We ran PBEsol on HSE06 geometries on the Fe_Ga–Li_Ga complex in beta-gallium oxide (charge -2, spin 5/2, on the Ga site with 6 O at a mean 2.00 Å and the Ga site with 6 O at a mean 2.00 Å, about C1 symmetry, nucleus: Ga with 4 O at 1.79 to 1.88 Å, 3.23 Å from the atom with the most spin) and found that its ⁶⁹Ga quadrupolar coupling constant C_Q is -21.1 MHz and its net unpaired spin inside the atomic Voronoi polyhedron is 0.018 electrons.

When the As_N–Sc_Ga complex in gallium nitride (charge +2, spin 1, about Cs symmetry, nucleus: Ga with 4 N at 1.95 to 1.96 Å, 3.51 Å from the atom with the most spin) is calculated with HSE06 hybrid DFT, the ⁶⁹Ga quadrupolar coupling constant C_Q is -2.50 MHz, the electric field gradient asymmetry parameter is 0.43, the net unpaired spin inside the atomic Voronoi polyhedron is -0.001 electrons, the spin-up minus spin-down s occupation in the atom's PAW sphere is -0.001 electrons, the site-projected net spin of p character (PAW sphere) is 0.002 electrons and the integrated d spin density inside the atomic PAW sphere is 0.001 electrons.